Relaxed structures from a DFT study of these cases:
- bis(cyclopentadienyl)dimethylhafnium adsorbed on a full inhibitor layer of 3-hexyne (bound by hexyne → C6H9* + ½ H2; 3.2 per nm²) on bare Ru(0001)
- the reaction HfCp2Me2 → C12H15Hf* + H* (by C-H scission; HfCp2Me2 = bis(cyclopentadienyl)dimethylhafnium) at a full inhibitor layer of 3-hexyne (bound by hexyne → C6H9* + ½ H2; 3.2 per nm²) on bare Ru(0001)
- the reaction HfCp2Me2 → Hf(C5H5)Me2* + C5H5* (HfCp2Me2 = bis(cyclopentadienyl)dimethylhafnium) at a full inhibitor layer of 3-hexyne (bound by hexyne → C6H9* + ½ H2; 3.2 per nm²) on bare Ru(0001)
- bis(cyclopentadienyl)dimethylhafnium adsorbed on a full inhibitor layer of 3-hexyne (bound by hexyne → C6H9* + ½ H2; 3.2 per nm²), less one molecule per cell, on bare Ru(0001)
- the reaction HfCp2Me2 → C12H15Hf* + H* (by C-H scission; HfCp2Me2 = bis(cyclopentadienyl)dimethylhafnium) at a full inhibitor layer of 3-hexyne (bound by hexyne → C6H9* + ½ H2; 3.2 per nm²), less one molecule per cell, on bare Ru(0001)

They can include metastable forms and reference structures, such as a clean host or a free molecule. Learned potentials proposed many of the starting structures, and made any amorphous part.

A slab (C42H61HfRu100), relaxed in r2SCAN+rVV10 with the first 50 atoms held:
204
Lattice="13.485 0 0 -6.7425 11.6784 0 0 0 30" pbc="T T F"
Ru 0 1.557 6
Ru 2.697 1.557 6
Ru 5.394 1.557 6
Ru 8.091 1.557 6
Ru 10.788 1.557 6
Ru -1.349 3.893 6
Ru 1.348 3.893 6
Ru 4.045 3.893 6
Ru 6.742 3.893 6
Ru 9.439 3.893 6
Ru -2.697 6.229 6
Ru 0 6.229 6
Ru 2.697 6.229 6
Ru 5.394 6.229 6
Ru 8.091 6.229 6
Ru -4.046 8.564 6
Ru -1.349 8.564 6
Ru 1.348 8.564 6
Ru 4.045 8.564 6
Ru 6.742 8.564 6
Ru -5.394 10.9 6
Ru -2.697 10.9 6
Ru 0 10.9 6
Ru 2.697 10.9 6
Ru 5.394 10.9 6
Ru 1.348 0.779 8.126
Ru 4.045 0.779 8.126
Ru 6.742 0.779 8.126
Ru 9.439 0.779 8.126
Ru 12.136 0.779 8.126
Ru 0 3.114 8.126
Ru 2.697 3.114 8.126
Ru 5.394 3.114 8.126
Ru 8.091 3.114 8.126
Ru 10.788 3.114 8.126
Ru -1.349 5.45 8.126
Ru 1.348 5.45 8.126
Ru 4.045 5.45 8.126
Ru 6.742 5.45 8.126
Ru 9.439 5.45 8.126
Ru -2.697 7.786 8.126
Ru 0 7.786 8.126
Ru 2.697 7.786 8.126
Ru 5.394 7.786 8.126
Ru 8.091 7.786 8.126
Ru -4.046 10.121 8.126
Ru -1.349 10.121 8.126
Ru 1.348 10.121 8.126
Ru 4.045 10.121 8.126
Ru 6.742 10.121 8.126
Ru -0.01 1.55 10.238
Ru 2.702 1.568 10.25
Ru 10.79 1.56 10.233
Ru -1.353 3.889 10.236
Ru 1.34 3.902 10.203
Ru 4.044 3.878 10.226
Ru 9.436 3.906 10.229
Ru 0.001 6.241 10.246
Ru 2.7 6.21 10.237
Ru -4.044 8.557 10.213
Ru -1.34 8.57 10.235
Ru 1.358 8.569 10.238
Ru 4.04 8.56 10.235
Ru -2.7 10.897 10.245
Ru 0.01 10.905 10.234
Ru 2.698 10.919 10.248
Ru 5.395 10.895 10.245
Ru 5.407 1.573 10.253
Ru 8.094 1.559 10.25
Ru 6.727 3.877 10.254
Ru -2.695 6.241 10.262
Ru 5.386 6.209 10.267
Ru 8.097 6.234 10.266
Ru 6.74 8.573 10.252
Ru -5.388 10.882 10.25
Ru 4.006 0.749 12.278
Ru 1.366 0.757 12.272
Ru 2.689 3.076 12.32
Ru 8.07 3.129 12.333
Ru 10.741 3.196 12.341
Ru 1.325 5.443 12.267
Ru -1.31 5.467 12.285
Ru 6.749 5.482 12.296
Ru 2.664 7.724 12.348
Ru -2.619 7.755 12.348
Ru 0.002 7.78 12.347
Ru 5.438 7.777 12.286
Ru -1.344 10.125 12.263
Ru 1.313 10.141 12.347
Ru 6.724 10.152 12.288
Ru 6.778 0.73 12.385
Ru 12.146 0.73 12.384
Ru 9.475 0.826 12.355
Ru 0.03 3.14 12.365
Ru 4.042 5.511 12.384
Ru 9.474 5.509 12.361
Ru 8.002 7.749 12.379
Ru -4.031 10.14 12.359
Ru 4.062 10.111 12.392
Ru 5.409 3.11 12.724
C -1.319 2.318 13.783
C -4.099 8.493 13.773
C 2.663 9.199 13.809
C 10.89 1.728 13.876
C -3.957 7.087 13.916
C 1.356 8.651 13.902
C 4.229 4.207 14.04
C 6.462 1.966 14.086
C 3.563 2.993 14.112
C 7.127 3.178 14.14
C -0.302 3.01 14.509
C -4.077 9.747 14.487
C 3.72 9.819 14.542
H 5.303 0.259 14.593
C 6.298 0.701 14.645
C 4.292 5.501 14.59
H 7.276 9.878 14.674
H -1.409 4.841 14.772
H 5.278 5.921 14.78
H 5.097 8.165 14.838
H -1.317 8.032 14.902
H 2.737 1.274 15.027
H 0.459 2.374 14.959
H -3.144 9.965 15.009
H 3.439 10.758 15.008
H 7.251 5.076 15.098
H -0.909 9.729 15.089
H 9.449 0.833 15.175
H 9.629 5.381 15.208
C -5.312 10.242 15.193
H -5.37 11.336 15.199
C 10.304 1.501 15.252
C 3.336 2.141 15.33
C -0.658 4.24 15.304
H 2.258 5.51 15.253
C 9.673 6.468 15.291
C 0.779 8.385 15.288
C 7.323 4.018 15.366
H 3.079 7.059 15.423
C 4.696 9.033 15.378
H 1.106 11.08 15.445
H 0.211 4.879 15.473
C 3.208 5.985 15.509
H 0.918 7.324 15.512
C -0.691 8.727 15.467
H 9.893 2.461 15.589
H -2.799 6.696 15.646
H 4.293 1.741 15.68
H 8.368 3.881 15.671
H 5.537 9.659 15.67
C 7.158 0.182 15.772
H 11.909 0.167 15.836
H 7.646 6.993 15.883
H 1.382 8.939 16.02
H 7.746 0.987 16.213
H 1.783 3.421 16.178
H -5.377 9.894 16.233
C 11.311 0.97 16.271
H 5.372 3.86 16.299
H -1.084 3.983 16.286
C 8.654 6.978 16.306
H 4.227 8.669 16.302
C 2.661 2.863 16.498
H -0.971 8.693 16.523
H 12 1.752 16.592
C 6.419 3.703 16.553
H 3.44 5.759 16.557
H -4.594 7.999 16.602
H -0.214 11.436 16.558
H -3.549 11.518 16.796
H 6.537 2.667 16.877
H 3.341 3.565 16.981
H 10.804 0.582 17.158
H 8.647 6.352 17.202
H 2.347 2.138 17.254
H 0.75 0.204 17.446
H 6.663 4.35 17.399
C -2.949 11.301 17.665
H -3.327 9.126 18.001
H 4.721 1.589 18.145
C -2.836 10.039 18.303
C 4.61 0.538 18.365
H 7.633 9.398 18.476
C -6.081 11.62 18.489
C 7.475 10.31 19.032
C -1.944 10.18 19.39
C -1.517 11.525 19.432
H 0.329 1.911 19.469
C 0.418 0.839 19.553
H 2.848 2.739 19.693
Hf -4.017 11.548 19.899
H -1.663 9.406 20.087
H 5.877 0.281 20.175
C 7.277 10.407 20.427
C 3.03 2.011 20.491
C 0.35 0.092 20.748
H 4.058 2.17 20.835
H 7.296 9.589 21.13
H 2.358 2.271 21.316
H 0.215 0.495 21.74
H -3.605 9.562 21.938
C -3.551 10.655 21.9
H -2.538 10.932 22.212
H -4.247 11.032 22.657

A slab (C42H61HfRu100), relaxed in r2SCAN+rVV10 with the first 50 atoms held:
204
Lattice="13.485 0 0 -6.7425 11.6784 0 0 0 30" pbc="T T F"
Ru 0 1.557 6
Ru 2.697 1.557 6
Ru 5.394 1.557 6
Ru 8.091 1.557 6
Ru 10.788 1.557 6
Ru -1.349 3.893 6
Ru 1.348 3.893 6
Ru 4.045 3.893 6
Ru 6.742 3.893 6
Ru 9.439 3.893 6
Ru -2.697 6.229 6
Ru 0 6.229 6
Ru 2.697 6.229 6
Ru 5.394 6.229 6
Ru 8.091 6.229 6
Ru -4.046 8.564 6
Ru -1.349 8.564 6
Ru 1.348 8.564 6
Ru 4.045 8.564 6
Ru 6.742 8.564 6
Ru -5.394 10.9 6
Ru -2.697 10.9 6
Ru 0 10.9 6
Ru 2.697 10.9 6
Ru 5.394 10.9 6
Ru 1.348 0.779 8.126
Ru 4.045 0.779 8.126
Ru 6.742 0.779 8.126
Ru 9.439 0.779 8.126
Ru 12.136 0.779 8.126
Ru 0 3.114 8.126
Ru 2.697 3.114 8.126
Ru 5.394 3.114 8.126
Ru 8.091 3.114 8.126
Ru 10.788 3.114 8.126
Ru -1.349 5.45 8.126
Ru 1.348 5.45 8.126
Ru 4.045 5.45 8.126
Ru 6.742 5.45 8.126
Ru 9.439 5.45 8.126
Ru -2.697 7.786 8.126
Ru 0 7.786 8.126
Ru 2.697 7.786 8.126
Ru 5.394 7.786 8.126
Ru 8.091 7.786 8.126
Ru -4.046 10.121 8.126
Ru -1.349 10.121 8.126
Ru 1.348 10.121 8.126
Ru 4.045 10.121 8.126
Ru 6.742 10.121 8.126
Ru -0.01 1.551 10.238
Ru 8.094 1.559 10.249
Ru 10.79 1.559 10.234
Ru -1.352 3.888 10.236
Ru 1.341 3.901 10.202
Ru 4.045 3.878 10.226
Ru 9.437 3.907 10.231
Ru 0.001 6.24 10.248
Ru 2.7 6.211 10.238
Ru -4.044 8.558 10.212
Ru -1.339 8.57 10.237
Ru 1.358 8.568 10.238
Ru 4.04 8.56 10.235
Ru -2.7 10.896 10.246
Ru 0.01 10.905 10.233
Ru 2.698 10.919 10.249
Ru 5.395 10.895 10.245
Ru 2.702 1.567 10.251
Ru 5.407 1.574 10.253
Ru 6.728 3.878 10.255
Ru -2.695 6.241 10.262
Ru 5.386 6.209 10.268
Ru 8.098 6.235 10.268
Ru 6.741 8.572 10.252
Ru -5.388 10.883 10.251
Ru 4.007 0.75 12.277
Ru 1.365 0.757 12.273
Ru 2.69 3.076 12.321
Ru 8.072 3.129 12.333
Ru 10.745 3.193 12.34
Ru 1.327 5.442 12.268
Ru -1.31 5.468 12.287
Ru 6.75 5.482 12.297
Ru 2.667 7.726 12.347
Ru -2.616 7.756 12.347
Ru 0.002 7.78 12.35
Ru 5.439 7.777 12.287
Ru -1.343 10.125 12.264
Ru 1.313 10.141 12.349
Ru 6.725 10.152 12.288
Ru 6.777 0.729 12.386
Ru 12.146 0.732 12.383
Ru 9.477 0.827 12.356
Ru 0.031 3.142 12.364
Ru 4.042 5.511 12.385
Ru 9.473 5.512 12.363
Ru 8.004 7.749 12.379
Ru -4.031 10.141 12.358
Ru 4.061 10.11 12.392
Ru 5.41 3.111 12.723
C -1.314 2.313 13.787
C -4.088 8.493 13.77
C 2.659 9.205 13.809
C 10.891 1.73 13.882
C -3.961 7.085 13.916
C 1.357 8.647 13.903
C 4.239 4.211 14.043
C 6.459 1.963 14.084
C 3.561 3.002 14.114
C 7.132 3.172 14.139
C -0.295 3.007 14.508
C -4.063 9.748 14.486
C 3.717 9.828 14.542
H 5.299 0.256 14.592
C 6.294 0.698 14.643
C 4.307 5.503 14.593
H 7.292 9.845 14.708
H -1.432 4.814 14.797
H 5.294 5.926 14.77
H -1.312 8.023 14.903
H 5.088 8.172 14.851
H 2.733 1.288 15.04
H 0.47 2.373 14.953
H -3.127 9.969 15
H 3.436 10.77 15.001
H 7.257 5.068 15.097
H -0.908 9.72 15.111
H 9.45 0.847 15.19
H 9.623 5.381 15.212
C -5.295 10.239 15.201
H -5.372 11.331 15.179
C 10.308 1.512 15.261
C 3.338 2.153 15.334
C -0.648 4.237 15.305
H 2.282 5.503 15.287
C 9.662 6.469 15.294
C 0.784 8.376 15.291
C 7.331 4.01 15.366
H 0.212 4.899 15.433
H 3.09 7.065 15.413
C 4.691 9.046 15.383
H 1.099 11.071 15.435
C 3.23 5.993 15.518
H 0.926 7.315 15.512
C -0.687 8.713 15.475
H 9.903 2.475 15.594
H 4.298 1.751 15.674
H 8.376 3.875 15.669
H -2.816 6.703 15.659
H 5.536 9.671 15.667
C 7.157 0.177 15.766
H 11.899 0.164 15.855
H 7.625 6.981 15.865
H 1.387 8.93 16.023
H 7.751 0.979 16.204
H 1.779 3.412 16.203
C 11.315 0.983 16.28
H 5.382 3.852 16.302
H -1.027 3.981 16.306
C 8.629 6.974 16.298
H 4.223 8.693 16.311
H -5.332 9.919 16.251
C 2.68 2.881 16.507
H -0.967 8.665 16.532
H 12.018 1.759 16.584
C 6.43 3.694 16.554
H 3.48 5.792 16.567
H 8.856 7.998 16.594
H -0.212 11.434 16.556
H -3.509 11.536 16.786
H 6.548 2.657 16.875
H 3.358 3.608 16.954
H 10.811 0.616 17.177
H 8.619 6.351 17.195
H 0.798 0.294 17.343
H 2.408 2.165 17.286
H 6.676 4.339 17.401
C -2.954 11.293 17.678
H -3.47 9.149 18.02
H 4.813 1.529 18.172
C -2.936 10.034 18.331
C 0.658 0.092 18.394
C 4.634 0.489 18.398
H 7.474 9.54 18.495
C 7.364 10.488 19.001
H 0.439 2.127 19.265
C 0.446 1.056 19.403
C -2.075 10.134 19.446
C -1.571 11.452 19.491
H 3.006 2.799 19.663
Hf -4.077 11.626 19.878
H -1.864 9.352 20.158
H 5.822 0.177 20.252
C 7.128 10.668 20.382
C 3.09 2.068 20.474
C 0.287 0.376 20.63
H 4.108 2.153 20.869
H 7.065 9.887 21.123
H 2.398 2.387 21.26
H 0.151 0.837 21.597
H -3.865 9.631 21.935
C -3.734 10.718 21.898
H -2.715 10.924 22.243
H -4.426 11.144 22.631

A slab (C42H61HfRu100), relaxed in r2SCAN+rVV10 with the first 50 atoms held:
204
Lattice="13.485 0 0 -6.7425 11.6784 0 0 0 30" pbc="T T F"
Ru 0 1.557 6
Ru 2.697 1.557 6
Ru 5.394 1.557 6
Ru 8.091 1.557 6
Ru 10.788 1.557 6
Ru -1.349 3.893 6
Ru 1.348 3.893 6
Ru 4.045 3.893 6
Ru 6.742 3.893 6
Ru 9.439 3.893 6
Ru -2.697 6.229 6
Ru 0 6.229 6
Ru 2.697 6.229 6
Ru 5.394 6.229 6
Ru 8.091 6.229 6
Ru -4.046 8.564 6
Ru -1.349 8.564 6
Ru 1.348 8.564 6
Ru 4.045 8.564 6
Ru 6.742 8.564 6
Ru -5.394 10.9 6
Ru -2.697 10.9 6
Ru 0 10.9 6
Ru 2.697 10.9 6
Ru 5.394 10.9 6
Ru 1.348 0.779 8.126
Ru 4.045 0.779 8.126
Ru 6.742 0.779 8.126
Ru 9.439 0.779 8.126
Ru 12.136 0.779 8.126
Ru 0 3.114 8.126
Ru 2.697 3.114 8.126
Ru 5.394 3.114 8.126
Ru 8.091 3.114 8.126
Ru 10.788 3.114 8.126
Ru -1.349 5.45 8.126
Ru 1.348 5.45 8.126
Ru 4.045 5.45 8.126
Ru 6.742 5.45 8.126
Ru 9.439 5.45 8.126
Ru -2.697 7.786 8.126
Ru 0 7.786 8.126
Ru 2.697 7.786 8.126
Ru 5.394 7.786 8.126
Ru 8.091 7.786 8.126
Ru -4.046 10.121 8.126
Ru -1.349 10.121 8.126
Ru 1.348 10.121 8.126
Ru 4.045 10.121 8.126
Ru 6.742 10.121 8.126
Ru -0.011 1.566 10.234
Ru 2.702 1.58 10.239
Ru 5.414 1.577 10.246
Ru 8.083 1.556 10.244
Ru 10.795 1.555 10.241
Ru -1.334 3.905 10.233
Ru 1.356 3.895 10.212
Ru 4.05 3.874 10.237
Ru 9.434 3.885 10.228
Ru -2.693 6.229 10.226
Ru -0.009 6.223 10.248
Ru 2.692 6.221 10.241
Ru 8.093 6.218 10.224
Ru -4.034 8.562 10.24
Ru -1.342 8.562 10.233
Ru 1.352 8.563 10.234
Ru 4.044 8.56 10.244
Ru -5.399 10.895 10.247
Ru -2.695 10.888 10.237
Ru -0.008 10.907 10.216
Ru 2.699 10.902 10.246
Ru 6.722 3.874 10.263
Ru 5.396 6.213 10.253
Ru 6.741 8.578 10.253
Ru 5.398 10.895 10.262
Ru 1.336 0.692 12.329
Ru 4.096 0.734 12.257
Ru 9.449 0.787 12.296
Ru 8.088 3.118 12.34
Ru 10.785 3.119 12.295
Ru 1.311 5.433 12.272
Ru 9.443 5.393 12.336
Ru -1.337 5.468 12.335
Ru 6.76 5.489 12.281
Ru 0.023 7.766 12.338
Ru 5.432 7.778 12.278
Ru 8.083 7.779 12.32
Ru -4.026 10.138 12.337
Ru -1.37 10.099 12.256
Ru 1.279 10.135 12.325
Ru 6.746 10.104 12.329
Ru 6.752 0.721 12.386
Ru 12.075 0.795 12.395
Ru 0.074 3.117 12.366
Ru 2.74 3.135 12.394
Ru 4.045 5.547 12.362
Ru 2.67 7.744 12.353
Ru -2.633 7.77 12.352
Ru 4.054 10.114 12.417
Ru 5.457 3.151 12.779
H 2.617 1.519 13.169
C -3.99 6.989 13.796
C 2.531 9.343 13.801
C -2.838 6.202 13.905
C 1.303 8.631 13.891
C 11.064 2.035 13.997
C -1.058 2.159 13.962
C 6.499 1.944 14.112
C 4.328 4.401 14.057
C -5.242 11.31 14.104
C 7.232 3.112 14.198
C 3.683 3.193 14.195
C 8.468 7.734 14.432
C 0.128 2.65 14.537
H 5.368 0.223 14.617
C 6.357 0.665 14.648
C 4.302 5.705 14.574
C 3.534 10.007 14.572
H -3.073 11.361 14.624
H 0.897 1.897 14.654
H 5.231 6.235 14.723
H -4.681 8.709 14.74
H 6.109 10.961 14.677
C -4.06 10.98 14.831
H 7.079 6.202 14.863
H -1.436 8.192 14.871
C 7.155 10.786 14.898
H 3.252 11.009 14.886
H 9.345 1.237 14.953
H 0.128 4.753 15.023
H -0.907 9.836 15.106
C 10.217 1.84 15.213
H -2.233 4.681 15.244
C -2.277 5.773 15.245
H 4.74 8.351 15.233
H 2.295 5.519 15.306
H -1.239 6.105 15.305
C 7.404 7.144 15.29
H 2.905 7.167 15.264
H 6.551 7.817 15.328
C 0.694 8.37 15.27
H 1.097 10.923 15.344
H 9.801 2.827 15.442
H 8.282 4.549 15.356
C -0.755 8.813 15.45
H 4.236 1.592 15.481
C 3.56 2.45 15.501
C 0.224 3.788 15.52
C 7.394 3.921 15.461
H 6.546 4.606 15.513
C 3.176 6.139 15.47
H 0.754 7.296 15.469
H 2.56 2.015 15.585
C 4.297 9.261 15.633
C 7.252 0.083 15.715
H 1.202 3.761 15.998
H 1.319 8.859 16.027
C -5.834 10.147 16.034
C -4.397 10.288 16.045
H 7.939 0.821 16.111
H 5.088 9.874 16.06
H 11.524 0.394 16.175
H -0.53 3.736 16.313
H 7.733 6.956 16.323
C 10.938 1.278 16.432
H 3.463 6.08 16.527
C -3.021 6.251 16.488
H -3.168 7.333 16.472
H -1.03 8.754 16.508
H 3.637 8.976 16.463
H -3.723 9.574 16.519
H 4.778 3.877 16.605
H 9.484 5.782 16.575
H -0.088 11.391 16.554
C 3.874 3.283 16.742
H 7.071 9.523 16.701
H 11.627 2.014 16.849
C 7.43 3.184 16.8
H 6.596 2.488 16.899
H 8.355 2.631 16.955
H 3.066 3.97 16.986
H 0.339 1.536 17.061
H 10.228 0.999 17.215
H -2.445 5.994 17.381
H 4.028 2.635 17.604
H 7.348 3.915 17.609
H 4.827 0.497 17.747
C 0.906 1.564 18.002
H 1.473 2.493 18.029
Hf -4.888 11.283 18.104
H -2.239 9.578 18.336
C 4.24 0.101 18.563
H 6.061 10.38 18.67
H 0.168 1.597 18.817
C -2.677 10.408 18.872
H 7.146 9.045 19.054
C 7.015 10.131 19.155
C 3.508 0.855 19.514
H 3.434 1.929 19.557
C -3.531 10.315 19.991
H 6.909 10.34 20.222
C -3.876 11.628 20.385
H -3.88 9.403 20.452
H 2.202 0.213 21.194

A slab (C42H61HfRu100), relaxed in r2SCAN+rVV10 with the first 50 atoms held:
204
Lattice="13.485 0 0 -6.7425 11.6784 0 0 0 30" pbc="T T F"
Ru 0 1.557 6
Ru 2.697 1.557 6
Ru 5.394 1.557 6
Ru 8.091 1.557 6
Ru 10.788 1.557 6
Ru -1.349 3.893 6
Ru 1.348 3.893 6
Ru 4.045 3.893 6
Ru 6.742 3.893 6
Ru 9.439 3.893 6
Ru -2.697 6.229 6
Ru 0 6.229 6
Ru 2.697 6.229 6
Ru 5.394 6.229 6
Ru 8.091 6.229 6
Ru -4.046 8.564 6
Ru -1.349 8.564 6
Ru 1.348 8.564 6
Ru 4.045 8.564 6
Ru 6.742 8.564 6
Ru -5.394 10.9 6
Ru -2.697 10.9 6
Ru 0 10.9 6
Ru 2.697 10.9 6
Ru 5.394 10.9 6
Ru 1.348 0.779 8.126
Ru 4.045 0.779 8.126
Ru 6.742 0.779 8.126
Ru 9.439 0.779 8.126
Ru 12.136 0.779 8.126
Ru 0 3.114 8.126
Ru 2.697 3.114 8.126
Ru 5.394 3.114 8.126
Ru 8.091 3.114 8.126
Ru 10.788 3.114 8.126
Ru -1.349 5.45 8.126
Ru 1.348 5.45 8.126
Ru 4.045 5.45 8.126
Ru 6.742 5.45 8.126
Ru 9.439 5.45 8.126
Ru -2.697 7.786 8.126
Ru 0 7.786 8.126
Ru 2.697 7.786 8.126
Ru 5.394 7.786 8.126
Ru 8.091 7.786 8.126
Ru -4.046 10.121 8.126
Ru -1.349 10.121 8.126
Ru 1.348 10.121 8.126
Ru 4.045 10.121 8.126
Ru 6.742 10.121 8.126
Ru -0.005 1.565 10.234
Ru 2.701 1.583 10.237
Ru 8.083 1.556 10.245
Ru 10.795 1.555 10.241
Ru -1.334 3.902 10.234
Ru 1.355 3.898 10.202
Ru 4.052 3.876 10.228
Ru 9.434 3.886 10.226
Ru -2.697 6.228 10.222
Ru 2.7 6.222 10.238
Ru 8.09 6.218 10.224
Ru -4.035 8.563 10.246
Ru -1.346 8.564 10.231
Ru 1.351 8.564 10.229
Ru 4.045 8.56 10.245
Ru -2.693 10.891 10.247
Ru -0.006 10.908 10.221
Ru 2.701 10.903 10.242
Ru 5.416 1.573 10.256
Ru 6.722 3.875 10.261
Ru -0.01 6.222 10.253
Ru 5.397 6.213 10.253
Ru 6.742 8.58 10.255
Ru -5.397 10.897 10.254
Ru 5.401 10.897 10.26
Ru 1.405 0.737 12.299
Ru 4.046 0.771 12.252
Ru 9.452 0.784 12.294
Ru 2.727 3.086 12.347
Ru 8.083 3.118 12.336
Ru 10.791 3.12 12.295
Ru 1.337 5.416 12.281
Ru 9.439 5.394 12.332
Ru 6.756 5.484 12.283
Ru 5.435 7.771 12.279
Ru 8.08 7.779 12.328
Ru -4.027 10.147 12.342
Ru -1.358 10.084 12.26
Ru 1.283 10.133 12.324
Ru 6.743 10.112 12.323
Ru 6.769 0.716 12.39
Ru 12.082 0.79 12.388
Ru 0.081 3.104 12.367
Ru -1.37 5.453 12.366
Ru 4.039 5.533 12.357
Ru -2.648 7.772 12.351
Ru 0.03 7.793 12.363
Ru 2.682 7.751 12.351
Ru 4.065 10.118 12.407
Ru 5.45 3.115 12.759
H 0 6.19 13.353
C -4.003 7.006 13.81
C 2.563 9.334 13.8
C -2.873 6.191 13.926
C 1.314 8.67 13.91
C 11.086 2.037 13.992
C -1.029 2.111 13.966
C 4.225 4.277 14.007
C 6.521 1.947 14.109
C -5.074 11.373 14.073
C 3.647 3.027 14.156
C 7.225 3.132 14.189
C 8.453 7.75 14.444
H -2.893 11.297 14.539
H 5.419 0.218 14.632
C 6.403 0.667 14.649
H 0.947 1.889 14.62
C 0.142 2.608 14.556
C 4.231 5.579 14.552
C 3.587 9.982 14.556
H -4.702 8.731 14.736
H 6.273 11.116 14.694
H 5.187 6.042 14.76
H -1.38 8.21 14.822
C -3.895 10.967 14.762
H 9.366 1.207 14.915
H 7.011 6.261 14.882
C -6.169 10.899 14.896
H 3.317 10.972 14.911
H 4.715 8.25 15.114
C 10.231 1.811 15.197
H 0.092 4.684 15.157
H 2.198 5.496 15.235
H 2.899 7.109 15.208
H 8.253 4.594 15.33
H -2.261 4.668 15.26
C -2.315 5.76 15.269
H -1.28 6.099 15.333
C 7.389 7.179 15.318
C 0.732 8.391 15.294
H -0.911 9.825 15.297
H 1.171 10.954 15.344
H 9.803 2.789 15.445
C 7.378 3.952 15.443
C 3.109 6.067 15.422
H 6.567 7.884 15.393
H 4.24 1.504 15.523
C 3.543 2.343 15.498
H 6.518 4.623 15.494
H 0.83 7.319 15.483
C -0.73 8.769 15.495
H 2.553 1.887 15.598
C 0.187 3.694 15.599
C 4.389 9.193 15.55
C 7.307 0.099 15.717
H 5.267 9.741 15.881
H 1.35 8.895 16.048
C -5.683 10.246 16.02
C -4.236 10.316 16.007
H 11.522 0.34 16.148
H 7.974 0.851 16.123
H 1.142 3.652 16.12
H 7.739 6.956 16.336
C 10.94 1.225 16.412
H -0.601 3.587 16.352
H 3.794 8.961 16.445
H -3.604 9.536 16.441
H 3.363 5.998 16.486
C -3.063 6.225 16.513
H -3.22 7.306 16.504
H -1.023 8.546 16.526
H 4.747 3.812 16.561
H 9.447 5.748 16.603
H -0.028 11.39 16.552
C 3.826 3.245 16.697
H 7.202 9.664 16.708
C 7.43 3.225 16.788
H 11.629 1.948 16.851
H 6.608 2.516 16.893
H 8.365 2.687 16.943
H 3.024 3.959 16.862
H 10.22 0.937 17.184
H 0.353 1.405 17.321
H -2.483 5.97 17.404
H 3.925 2.653 17.603
H 7.338 3.959 17.593
H 5.018 0.782 17.654
H -1.756 9.815 18.033
Hf -4.572 11.243 18.107
C 1.039 1.439 18.178
H 1.535 2.409 18.173
C 4.523 0.268 18.464
C -2.235 10.545 18.666
H 6.512 10.096 18.836
H 7.723 8.818 18.898
H 0.419 1.391 19.086
C 7.533 9.865 19.171
C 3.783 0.867 19.514
H 3.607 1.921 19.651
C -3.001 10.277 19.82
H -3.228 9.302 20.221
H 7.542 9.914 20.262
C -3.448 11.513 20.342
H -4.082 11.642 21.206
